Calculated properties

We ran r2SCAN on MgSc5N6 [C2/m] and found that its shear elastic modulus is 137 GPa and its Young modulus is 334 GPa.
We ran r2SCAN on EuY [R3m] and found that its shear elastic modulus is 18 GPa and its Young modulus is 43 GPa.
We ran PBEsol on cubic La4 Sb3 [I$\bar{4}$3d, cubic] and found that its shear elastic modulus is 31 GPa and its Young modulus is 80 GPa.
We ran r2SCAN on rhombohedral As3 Cs1 Hf2 O12 [R$\bar{3}$c, rhombohedral] and found that its shear elastic modulus is 45 GPa and its Young modulus is 115 GPa.
When KTaO3 (Pm-3m) is measured, the shear modulus is 124 GPa and the Young's modulus is 316 GPa. We ran r2SCAN+rVV10 on cubic KTaO$_3$ and found that its shear elastic modulus is 137 GPa and its Young modulus is 339 GPa.
When monoclinic Ag2 S3 Si1 [P2$_1$/c, monoclinic] is calculated with r2SCAN+rVV10, the shear elastic modulus is 15 GPa and the Young modulus is 40 GPa.
When Ta3SiC [Cmcm] is calculated with r2SCAN, the shear elastic modulus is 134 GPa and the Young modulus is 342 GPa.
When tetragonal Ca1 Ge3 [I4/mmm, tetragonal] is calculated with r2SCAN+rVV10, the shear elastic modulus is 37 GPa and the Young modulus is 91 GPa.
When tetragonal Al2 In1 Y2 [P4/mbm, tetragonal] is calculated with r2SCAN+rVV10, the shear elastic modulus is 48 GPa and the Young modulus is 117 GPa.
We ran r2SCAN+rVV10 on monoclinic Al1 Ga2 In1 O6 [C2/m, monoclinic] and found that its shear elastic modulus is 69 GPa and its Young modulus is 180 GPa.
When hexagonal Al1 C2 Ge1 Nb4 [P$\bar{6}$m2, hexagonal] is calculated with r2SCAN, the shear elastic modulus is 106 GPa and the Young modulus is 269 GPa.
We ran r2SCAN+rVV10 on trigonal Ge3 Li2 Zn1 [P3m1, trigonal] and found that its shear elastic modulus is 33 GPa and its Young modulus is 84 GPa.